Computed values

Crystal & Symmetry & System & measured & Theory & Remark & Result \\
\hline
Hf$_4$N$_6$TiZr & P3 & neutral native nitrogen interstitial (N$_{i}$), 36-atom cell, from the pure elements & - & WC & doubtful: it includes the strain energy of another functional's geometry & formation enthalpy 2.25 eV \\
Ca$_2$Ir$_2$Ni & Immm & - & - & v2-sregTM & - & density of electronic states g(E) within roughly 0.2 eV on either side of the Fermi level 0.524 states/eV per atom \\
GaLa$_2$Se$_4$Y$_3$ & Cm & - & - & r2SCAN & doubtful: it includes the strain energy of another functional's geometry & mixing enthalpy with respect to I4/m La$_5$GaSe$_4$ and I4/m Y$_5$GaSe$_4$ 21.99 meV/atom \\
Co$_4$FeNi$_8$ (100) & C2/m & 3.9 Å film & - & r2SCAN & - & density of electronic states g(E) within roughly 0.2 eV on either side of the Fermi level 0.994 states/eV per atom; spin polarization around the Fermi energy -74.91 %; maximum local spin moment 3.023 Bohr magnetons \\
AuCaP (11$\bar{2}$0) & P6$_3$/mmc & 4.2 Å film & - & AM05 & doubtful: it includes the strain energy of another functional's geometry & surface energy σ 1.09 J m-2 \\
B-ditantalum pentoxide & C2/c & gallium substituting for tantalum (GaTa), 8.33% Ga & undoped Ta2O5 (phase not stated): band gap = 3.9 eV & HSE12s & - & calculated maximum bandgap in the neighbourhood of the Fermi energy 2.697 eV; calculated HOMO-LUMO energy gap ΔE$_{HL}$ 2.697 eV; total spin magnetic moment of the cell 2 Bohr magnetons; maximum local spin moment 0.755 Bohr magnetons \\
Al$_2$CaPdPt & P4/nmm & neutral calcium monovacancy (VCa), 40-atom cell & - & PBEsol & - & density of electronic states g(E) within roughly 0.4 eV on either side of the Fermi level 0.477 states/eV per atom \\
Rh$_5$Ru$_4$ & I4/mmm & - & - & PBEsol & - & bulk modulus B 315 GPa \\
Ca$_2$SnZn & P4/mmm & neutral calcium-on-tin antisite defect (CaSn), 32-atom cell, from the pure elements & - & PBEsol & - & formation enthalpy 1.84 eV \\
C$_5$MoTi$_2$Zr$_2$ & R3m & neutral zirconium-on-molybdenum antisite defect (ZrMo), 40-atom cell & - & r2SCAN & - & density of electronic states g(E) within roughly 0.4 eV on either side of the Fermi level 0.225 states/eV per atom \\
Ni6Zn2Ge & P-62m & (10-10) surface, 5.9 Å film & - & vdW-DF2 & - & density of electronic states g(E) within roughly 0.2 eV on either side of the Fermi level 0.937 states/eV per atom \\
Co$_2$Rh & Fd$\bar{3}$m & - & - & PBEsol & - & density of electronic states g(E) within roughly 0.4 eV on either side of the Fermi level 1.186 states/eV per atom; maximum local spin moment 1.904 Bohr magnetons \\